Calculated properties

We ran r2SCAN on the point defect Ag_Au in inverse perovskite Rb3AuO (1 in 7) and found that its substitution energy is 0.87 eV.
We ran PET-OMat-S (machine-learned potential) on the point defect K_Sr in SrSnO3 (Imma) (1 in 6) and found that its substitution energy is 4.29 eV.
When the point defect Pt_Mg (3-fold site) in Mg3BN3 (P63/mmc) (1 in 24) is calculated with HSE06 (remark: doubtful: it includes the strain energy of another functional's geometry), the substitution energy is 4.38 eV.
When the point defect Pd_Pt (4-fold site) in Ba2Pt3AuGa4 (P-4m2) (1 in 12) is calculated with HSE06, the substitution energy is 0.05 eV.
When the point defect Ba_Ac in K2AcBiSe4 (P2/m) (1 in 4) is calculated with r2SCAN, the substitution energy is 2.42 eV.
We ran HSE06 on Nb substituting for Si in TaSi2 (P3112) (1 in 18) (remark: doubtful: it includes the strain energy of another functional's geometry) and found that its substitution energy is 2.02 eV.
When Pd substituting for Ag (site 1 of 2) in Ag4Al5 (P-1) (1 in 16) is calculated with r²SCAN+D3(BJ)-ATM (remark: doubtful: it includes the strain energy of another functional's geometry), the substitution energy is -1.57 eV.
When the point defect Au_Ag (site 2 of 2) in Ag2CuPTe4 (I-4) (1 in 8) is calculated with optB88-vdW (remark: doubtful: it includes the strain energy of another functional's geometry), the substitution energy is 0.36 eV.
We ran MACE-MPA-0 (machine-learned potential) on Co substituting for Rh (5-fold site) in La2Rh3ZnSi4 (P-4m2) (1 in 12) and found that its substitution energy is 0.71 eV.
When the point defect H_O (site 1 of 4) in SrAl4O7 (C2/c) (1 in 28) is calculated with HSE06, the substitution energy is 7.65 eV.
We ran r2SCAN on the point defect Bi_Si in ordered Sn0.5Si0.5O2 (Cmmm) (1 in 4) and found that its substitution energy is 6.37 eV.
When the point defect Cd_Al (12-fold site) in ZrCu4Al8 (C2/m) (1 in 16) is calculated with PBEsol, the substitution energy is 0.46 eV.